Calculations on the Ga(010)–BaF2(111) (fluorite structure) interface with r2SCAN+rVV10 with HSE06 band edges yield an n-type Schottky barrier of 3.25 eV. Calculations on a Ga0.6Nb0.4O1.9 gate dielectric on GaN with dielectric-dependent PBE0 (remark: a learned potential made the glass) yield a theoretical forbidden gap width of the dielectric of 5.675 eV. Calculations on 6H-SiC(0001) contacted by Sc3CoC4 with r2SCAN yield an interfacial energy σ of 1.44 J/m^2. Calculations on Fm-3m TbTe(100) on P63/mmc MnTe(11-20) with r2SCAN+rVV10 (remark: this method failed a lab check: work of separation) yield an ideal work of separation of 0.43 J/m^2. Calculations on a film of sulvanite-type Cu3TaTe4(100) on monoclinic Ga2O3(100) with r2SCAN+rVV10 with HSE06 band edges yield a valence band discontinuity ΔE_v (positive if higher in Cu3TaTe4) of 3.15 eV and a conduction band discontinuity ΔE_c (positive if higher in Cu3TaTe4) of 0.61 eV. With r2SCAN+rVV10 with HSE06 band edges, we obtain for the Rh(001)–Hf-terminated SrHfO3(010) (orthorhombic perovskite structure) interface an n-type Schottky barrier of 2.96 eV. Calculations on P63/mcm Ti5Si3(10-10) on Pbca HfO2(010) with r2SCAN+rVV10 yield a smallest cross-interface atomic separation of 2.01 Å and a dipole potential step across the interface of -0.36 eV. With r2SCAN+rVV10, we obtain for A15 Nb3Au(111) on a fcc Co(111) substrate an ideal work of separation of 4.01 J/m^2, a smallest cross-interface atomic separation of 2.39 Å and a work function of Nb3Au minus that of Co of -1.19 eV. With r2SCAN, we obtain for AlGaN2(10-10) contacted by La an interfacial energy σ of -0.80 J/m^2. With r2SCAN+rVV10, we obtain for a stack of two CuTe2I monolayers a W_sep of 0.306 J/m^2, an interlayer shear force constant per unit area of 21.1 GPa/nm and a spacing between the closest atomic planes of the two layers of 2.546 Å. With r2SCAN+rVV10, we obtain for cubic VH2(111) on a hexagonal Ta2GaC(0001) substrate an ideal work of separation of 4.99 J/m^2, a smallest cross-interface atomic separation of 1.90 Å and a work function of VH2 minus that of Ta2GaC of -0.75 eV. With r2SCAN, we obtain for ScSi on Si(110), with segregated Sn an interfacial energy σ of 1.03 J/m^2. Calculations on Fddd TiSi2(001) on P-1 Fe3Al2Si3(001) with r2SCAN+rVV10 yield a smallest cross-interface atomic separation of 2.21 Å and a dipole potential step across the interface of -0.66 eV. Calculations on a film of tetragonal Ba2TiSi2O8(100) on orthorhombic Bi2GeO5(110) with r2SCAN+rVV10 with HSE06 band edges yield a valence band discontinuity ΔE_v (positive if higher in Ba2TiSi2O8) of -1.19 eV. With a dielectric-dependent hybrid with spin–orbit coupling, we obtain for the β-(In0.125Ga0.875)2O3/β-Al0.25In0.5Ga1.25O3 heterojunction, (−201) orientation, at the in-plane lattice constant of β-(In0.125Ga0.875)2O3 (remark: this method failed a lab check: barrier for holes) a valence band discontinuity ΔE_v (positive if higher in β-(In0.125Ga0.875)2O3) of -0.214 eV. With r2SCAN+rVV10, we obtain for the Fe(110)–Si2N2O(110) (sinoite structure) interface (remark: this method failed its lab check) an ideal work of separation of 2.31 J/m^2, an adhesion energy W_ad (capped at twice the metal's surface energy) of 2.31 J/m^2 and a wetting angle of 101 °. With r2SCAN+rVV10, we obtain for cubic ZrB12(110) on a rhombohedral LaAlO3(11-20) substrate (remark: this method failed a lab check: work of separation) an ideal work of separation of 2.19 J/m^2. With r2SCAN+rVV10 with HSE06 band edges, we obtain for the TiN(001)–ZnO(11−20) (wurtzite structure) interface an n-type Schottky barrier of -0.49 eV. Calculations on crystalline NbAlN2 on top of HfO2, with 4.5 interfacial O atoms per nm² with r2SCAN with HSE06 band edges (remark: a learned potential made the glass; doubtful) yield a p-type Schottky barrier of 3.753 eV. Calculations on ZnO(10-10) contacted by La3In with r2SCAN with HSE06 band edges (remark: this method failed its lab check) yield an n-type Schottky barrier of -0.36 eV and a p-type Schottky barrier of 2.86 eV. With HSE06 with spin–orbit coupling, we obtain for the Zn0.5625Cd0.4375Se0.375Te0.625/InAs heterojunction, (110) orientation, at the in-plane lattice constant of InAs (remark: this method failed a lab check: barrier for electrons) a conduction band discontinuity ΔE_c (positive if higher in InAs) of -0.854 eV. Calculations on the Li(110)–Al2O3(11−20) (corundum structure) interface with r2SCAN+rVV10 yield an interlayer distance at the interface of 1.50 Å. With r2SCAN+rVV10, we obtain for P6222 NbGe2(0001) on P3121 Te(10-10) a smallest cross-interface atomic separation of 2.60 Å and a dipole potential step across the interface of -0.34 eV. With r2SCAN, we obtain for ZnS(001) contacted by TiRh3 an interfacial energy σ of 0.48 J/m^2.